Simulation summary

Task: estimate the HISS result for N_i point defect near the interface of a-Al₂O₃ on a-InGa₃Zn₂O₈ (0.7 Å into the amorphous InGa3Zn2O8 from interface 2, bonded to 1 In + 2 O at charge +3, bonded to 1 Ga + 1 O + 2 Zn at charge -1) (remark: one site in one model; shallow levels aren't counted; includes a wider rearrangement of the stack; a more oxidized form may be more stable).
Answer: stable charge with the Fermi level at the VBM of amorphous InGa3Zn2O8 3 e and stable charge with the Fermi level at the CBM of amorphous InGa3Zn2O8 0.00 e